CoSrCl₄ (No. 88) / r2SCAN+U+rVV10 / me* (DOS) 24 m₀ / effective density of states at the conduction band edge at room temperature 2.9e+21 cm⁻³ / separation between the lowest conduction band and the next one of the same spin 0.00 eV / hole effective mass mp* 14 m₀ / effective hole mass for density of states calculations 18 m₀ / effective density of states in the valence band at room temperature 1.9e+21 cm⁻³
Er2CrS4 (Pca21) / r2SCAN / me* (DOS) 0.73 m₀ / effective density of states at the conduction band edge at room temperature 1.6e+19 cm⁻³ / separation between the lowest conduction band and the next one of the same spin 0.15 eV / hole effective mass mp* 2.6 m₀ / effective hole mass for density of states calculations 2.6 m₀ / effective density of states in the valence band at room temperature 1.1e+20 cm⁻³
KCsAs₂P (No. 69) / r2SCAN+rVV10 / me* (DOS) 0.97 m₀ / effective density of states at the conduction band edge at room temperature 2.4e+19 cm⁻³ / energy separation to the next conduction band 0.18 eV / hole effective mass mp* 0.57 m₀ / effective hole mass for density of states calculations 0.57 m₀ / effective density of states in the valence band at room temperature 1.1e+19 cm⁻³
EuPbF₇ (No. 4) / r2SCAN / me* (DOS) 14 m₀ / effective density of states at the conduction band edge at room temperature 1.4e+21 cm⁻³ / separation between the lowest conduction band and the next one of the same spin 0.00 eV / energy offset to the CBM of the other spin channel 1.97 eV / effective hole mass for density of states calculations 16 m₀ / effective density of states in the valence band at room temperature 1.7e+21 cm⁻³
SbPO4 (Cmcm) / r2SCAN / me* (DOS) 2.9 m₀ / effective density of states at the conduction band edge at room temperature 1.2e+20 cm⁻³ / energy separation to the next conduction band 0.00 eV / hole effective mass mp* 0.73 m₀ / effective hole mass for density of states calculations 4.5 m₀ / effective density of states in the valence band at room temperature 2.4e+20 cm⁻³
AmBa₆O₈ (No. 225) / r2SCAN / me* (DOS) 4.5 m₀ / effective density of states at the conduction band edge at room temperature 2.4e+20 cm⁻³ / separation between the lowest conduction band and the next one of the same spin 0.06 eV / energy offset to the CBM of the other spin channel 1.03 eV / hole effective mass mp* 3.6 m₀ / effective hole mass for density of states calculations 2.1 m₀
ScWF6 (R-3) / r2SCAN+U / me* (DOS) 25 m₀ / effective density of states at the conduction band edge at room temperature 3e+21 cm⁻³ / separation between the lowest conduction band and the next one of the same spin 0.00 eV / effective hole mass for density of states calculations 34 m₀ / effective density of states in the valence band at room temperature 5.1e+21 cm⁻³ / E(VB) − E(VB−1) in the spin channel of the valence-band maximum 0.05 eV
RuTlCs₂Cl₆ (No. 225) / r2SCAN+rVV10 / me* (DOS) 4.7 m₀ / effective density of states at the conduction band edge at room temperature 2.6e+20 cm⁻³ / separation between the lowest conduction band and the next one of the same spin 1.07 eV / energy offset to the CBM of the other spin channel 0.91 eV / hole effective mass mp* 5.7 m₀ / effective hole mass for density of states calculations 5.3 m₀
Co₃Yb₂O₈ (No. 5) / r2SCAN+U / me* (DOS) 34 m₀ / effective density of states at the conduction band edge at room temperature 4.9e+21 cm⁻³ / separation between the lowest conduction band and the next one of the same spin 0.00 eV / energy offset to the CBM of the other spin channel 1.03 eV / hole effective mass mp* 5.9 m₀ / effective hole mass for density of states calculations 6.6 m₀
Mo₂EuTlO₈ (No. 60) / r2SCAN / me* (DOS) 5.3 m₀ / effective density of states at the conduction band edge at room temperature 3e+20 cm⁻³ / separation between the lowest conduction band and the next one of the same spin 0.00 eV / energy offset to the CBM of the other spin channel 3.29 eV / hole effective mass mp* 4.8 m₀ / effective hole mass for density of states calculations 5.8 m₀
CdBaCs₂I₆ (No. 225) / r2SCAN+rVV10 / me* (DOS) 0.36 m₀ / effective density of states at the conduction band edge at room temperature 5.3e+18 cm⁻³ / energy separation to the next conduction band 1.32 eV / hole effective mass mp* 1.5 m₀ / effective hole mass for density of states calculations 6.0 m₀ / effective density of states in the valence band at room temperature 3.7e+20 cm⁻³
SrSiO₃ (No. 221) / r2SCAN / me* (DOS) 0.34 m₀ / effective density of states at the conduction band edge at room temperature 5e+18 cm⁻³ / energy separation to the next conduction band 2.62 eV / hole effective mass mp* 1.6 m₀ / effective hole mass for density of states calculations 4.3 m₀ / effective density of states in the valence band at room temperature 2.2e+20 cm⁻³
Mn4Nb2O9 (P-3c1) / r2SCAN+U / me* (DOS) 1.8 m₀ / effective density of states at the conduction band edge at room temperature 5.9e+19 cm⁻³ / separation between the lowest conduction band and the next one of the same spin 0.08 eV / hole effective mass mp* 7.7 m₀ / effective hole mass for density of states calculations 11 m₀ / effective density of states in the valence band at room temperature 8.6e+20 cm⁻³
C₁₄H₈O₂N₂Br₂ (No. 2) / r2SCAN+rVV10 / me* (DOS) 4.3 m₀ / effective density of states at the conduction band edge at room temperature 2.2e+20 cm⁻³ / energy separation to the next conduction band 1.72 eV / hole effective mass mp* 1.3 m₀ / effective hole mass for density of states calculations 1.5 m₀ / effective density of states in the valence band at room temperature 4.6e+19 cm⁻³
Ca₂Co₂B₂P₄O₁₆(OH)₂·4H₂O (No. 2) / r2SCAN+U / me* (DOS) 19 m₀ / effective density of states at the conduction band edge at room temperature 2.1e+21 cm⁻³ / separation between the lowest conduction band and the next one of the same spin 0.02 eV / energy offset to the CBM of the other spin channel 1.38 eV / effective hole mass for density of states calculations 15 m₀ / effective density of states in the valence band at room temperature 1.5e+21 cm⁻³
Al₂BaSe₄ (No. 66) / r2SCAN+rVV10 / me* (DOS) 0.57 m₀ / effective density of states at the conduction band edge at room temperature 1.1e+19 cm⁻³ / energy separation to the next conduction band 0.67 eV / hole effective mass mp* 1.1 m₀ / effective hole mass for density of states calculations 2.8 m₀ / effective density of states in the valence band at room temperature 1.2e+20 cm⁻³
AuCdKS₂ (No. 13) / r2SCAN+rVV10 / me* (DOS) 0.70 m₀ / effective density of states at the conduction band edge at room temperature 1.5e+19 cm⁻³ / energy separation to the next conduction band 0.22 eV / hole effective mass mp* 1.0 m₀ / effective hole mass for density of states calculations 1.0 m₀ / effective density of states in the valence band at room temperature 2.6e+19 cm⁻³
EuN₂H₆Cl₂ (No. 12) / r2SCAN+rVV10 / me* (DOS) 0.28 m₀ / effective density of states at the conduction band edge at room temperature 3.8e+18 cm⁻³ / separation between the lowest conduction band and the next one of the same spin 0.57 eV / energy offset to the CBM of the other spin channel 0.15 eV / effective hole mass for density of states calculations 31 m₀ / effective density of states in the valence band at room temperature 4.4e+21 cm⁻³
Cs₃PCl₇ (No. 127) / r2SCAN+rVV10 / me* (DOS) 5.6 m₀ / effective density of states at the conduction band edge at room temperature 3.3e+20 cm⁻³ / separation between the lowest conduction band and the next one of the same spin 0.00 eV / hole effective mass mp* 17 m₀ / effective hole mass for density of states calculations 13 m₀ / effective density of states in the valence band at room temperature 1.1e+21 cm⁻³
Ba3BiP (P21/c) / r2SCAN+rVV10 / me* (DOS) 0.38 m₀ / effective density of states at the conduction band edge at room temperature 5.8e+18 cm⁻³ / energy separation to the next conduction band 0.00 eV / hole effective mass mp* 2.0 m₀ / effective hole mass for density of states calculations 5.2 m₀ / effective density of states in the valence band at room temperature 3e+20 cm⁻³
cubic double perovskite TaAlSr₂O₆ / r2SCAN / me* (DOS) 2.6 m₀ / effective density of states at the conduction band edge at room temperature 1e+20 cm⁻³ / energy separation to the next conduction band 0.00 eV / hole effective mass mp* 1.8 m₀ / effective hole mass for density of states calculations 5.1 m₀ / effective density of states in the valence band at room temperature 2.9e+20 cm⁻³
PON (No. 9) / r2SCAN / me* (DOS) 1.1 m₀ / effective density of states at the conduction band edge at room temperature 3e+19 cm⁻³ / energy separation to the next conduction band 0.34 eV / hole effective mass mp* 1.4 m₀ / effective hole mass for density of states calculations 1.9 m₀ / effective density of states in the valence band at room temperature 6.6e+19 cm⁻³
Sr3Sn2VO9 (C2/m) / r2SCAN+U / me* (DOS) 6.4 m₀ / effective density of states at the conduction band edge at room temperature 4.1e+20 cm⁻³ / separation between the lowest conduction band and the next one of the same spin 0.04 eV / hole effective mass mp* 12 m₀ / effective hole mass for density of states calculations 8.8 m₀ / effective density of states in the valence band at room temperature 6.6e+20 cm⁻³
CH8N3O3P (P21) / r2SCAN+rVV10 / me* (DOS) 4.9 m₀ / effective density of states at the conduction band edge at room temperature 2.7e+20 cm⁻³ / energy separation to the next conduction band 0.08 eV / hole effective mass mp* 11 m₀ / effective hole mass for density of states calculations 15 m₀ / effective density of states in the valence band at room temperature 1.5e+21 cm⁻³
KIrHF₆ (No. 1) / r2SCAN / me* (DOS) 16 m₀ / effective density of states at the conduction band edge at room temperature 1.6e+21 cm⁻³ / separation between the lowest conduction band and the next one of the same spin 2.10 eV / energy offset to the CBM of the other spin channel 1.72 eV / hole effective mass mp* 13 m₀ / effective hole mass for density of states calculations 16 m₀
K3AcPu2O9 (P3m1) / r2SCAN / me* (DOS) 28 m₀ / effective density of states at the conduction band edge at room temperature 3.6e+21 cm⁻³ / separation between the lowest conduction band and the next one of the same spin 0.00 eV / energy offset to the CBM of the other spin channel 0.02 eV / hole effective mass mp* 22 m₀ / effective hole mass for density of states calculations 13 m₀
NbTl₂OF₅ (No. 107) / r2SCAN+rVV10 / me* (DOS) 8.3 m₀ / effective density of states at the conduction band edge at room temperature 6e+20 cm⁻³ / energy separation to the next conduction band 0.52 eV / hole effective mass mp* 0.93 m₀ / effective hole mass for density of states calculations 1.7 m₀ / effective density of states in the valence band at room temperature 5.7e+19 cm⁻³
Fe₂SrBa₃O₉ (No. 164) / r2SCAN+U / me* (DOS) 3.8 m₀ / effective density of states at the conduction band edge at room temperature 1.8e+20 cm⁻³ / separation between the lowest conduction band and the next one of the same spin 0.27 eV / hole effective mass mp* 3.7 m₀ / effective hole mass for density of states calculations 5.4 m₀ / effective density of states in the valence band at room temperature 3.1e+20 cm⁻³
Na6(PO4)2·H2O (C2/c) / r2SCAN / me* (DOS) 0.49 m₀ / effective density of states at the conduction band edge at room temperature 8.7e+18 cm⁻³ / energy separation to the next conduction band 0.47 eV / hole effective mass mp* 27 m₀ / effective hole mass for density of states calculations 20 m₀ / effective density of states in the valence band at room temperature 2.3e+21 cm⁻³
IrCsTeO₆ (No. 74) / r2SCAN / me* (DOS) 1.5 m₀ / effective density of states at the conduction band edge at room temperature 4.4e+19 cm⁻³ / separation between the lowest conduction band and the next one of the same spin 0.00 eV / hole effective mass mp* 2.8 m₀ / effective hole mass for density of states calculations 3.8 m₀ / effective density of states in the valence band at room temperature 1.9e+20 cm⁻³
RbLiTcCl6 (P-31c) / r2SCAN+rVV10 / me* (DOS) 13 m₀ / effective density of states at the conduction band edge at room temperature 1.2e+21 cm⁻³ / separation between the lowest conduction band and the next one of the same spin 0.00 eV / hole effective mass mp* 9.1 m₀ / effective hole mass for density of states calculations 6.8 m₀ / effective density of states in the valence band at room temperature 4.4e+20 cm⁻³
NbNa₅S₄Cl₂ (No. 38) / r2SCAN+rVV10 / me* (DOS) 2.0 m₀ / effective density of states at the conduction band edge at room temperature 7.1e+19 cm⁻³ / energy separation to the next conduction band 0.00 eV / hole effective mass mp* 1.4 m₀ / effective hole mass for density of states calculations 2.8 m₀ / effective density of states in the valence band at room temperature 1.2e+20 cm⁻³